Calculations on cubic NiSi2 [No. 225] (-2.25% uniaxial strain parallel to [110]) with PBE yield a density of 4.761 g/cm³, a mean distance to the nearest neighbour of 2.346 Å, a shortest distance from Si to its first shell of neighbours of 2.346 Å, a longest distance from Si to its first shell of neighbours of 2.359 Å and a mean transverse strain of 0.817 %. In the lab, unstrained NiSi2 (cubic, Fm-3m) shows a density of 4.8 g/cm³ (calculated from X-ray lattice constants).

Calculations on SrPbRu2O6 [I-42m] (-2% biaxial strain in the (110) plane) with MACE-MPA-0 (machine-learned potential) yield a volume of 12.5 Å³ per atom.